Y2Au2Sn (space group P42/mnm) (after r2SCAN structural relaxation) was studied in LAK + Boltzmann transport with a constant mean free path (remark: the same calculation in r2SCAN missed its lab check; so anisotropic that a polycrystal's value can lie far from the mean), where its ordinary weak-field Hall coefficient at 295 K (negative if electron-like) (field along a) equals -6.45 ×10⁻¹⁰ m³/C, its ordinary weak-field Hall coefficient at 295 K (negative if electron-like) (field along c) equals 4.97 ×10⁻¹⁰ m³/C and its ordinary weak-field Hall coefficient at 295 K (negative if electron-like) (averaged over directions) equals -2.64 ×10⁻¹⁰ m³/C.